Calculated properties

* Pt$_{13}$Ag$_{3}$ in Amm2: DFT (r2SCAN) ρλ along the worst axis 9.36 ×10⁻¹⁶ Ω m²
* BaNiHfS$_{3}$ in P2$_{1}$/m: DFT (r2SCAN) ρλ along the worst axis 283 ×10⁻¹⁶ Ω m², transport spin polarization P$_{t}$ 11 %
* Zr$_{3}$Ir$_{2}$Zn$_{3}$ in P-62m: DFT (r2SCAN) ρλ along the worst axis 22.5 ×10⁻¹⁶ Ω m²
* NaPbCu$_{2}$Cl$_{6}$ in P1: r²SCAN+U+rVV10 ρλ along the worst axis 336 ×10⁻¹⁶ Ω m², transport spin polarization P$_{t}$ -100 %
* Mo$_{3}$Rh$_{3}$Pt$_{2}$ in Pmmm: DFT (r2SCAN) ρλ along the worst axis 12.1 ×10⁻¹⁶ Ω m²
* La2PdPt4Zn3 in P-4m2: DFT (r2SCAN) ρλ along the worst axis 24.4 ×10⁻¹⁶ Ω m²
* TiNbAl$_{2}$ in I-4m2: DFT (r2SCAN) ρλ along the worst axis 15.2 ×10⁻¹⁶ Ω m²
* MgZr$_{2}$Rh$_{3}$ in P4/mmm: DFT (r2SCAN) ρλ along the worst axis 32.7 ×10⁻¹⁶ Ω m²